DFT results

| formula | symmetry | theory | result |
|---|---|---|---|
| Y-Co-Ni compound Y2CoNi9 | #71 | r2SCAN | G 74 GPa; Young's modulus 193 GPa |
| Ti-Fe-Al compound TiFeAl | #107 | r2SCAN+DMFT at 600 K with a fixed double counting, paramagnetic | energy gap from paramagnetic DMFT 0.0 eV; m*/m_DFT from DMFT 1.50; DMFT-calculated electronic heat capacity coefficient per f.u. 22.4 mJ/(mol K²); largest equal-time local moment along one axis in DMFT 1.72 μ_B; max. long-lived local moment mz (DMFT, PM phase) 0.50 μ_B |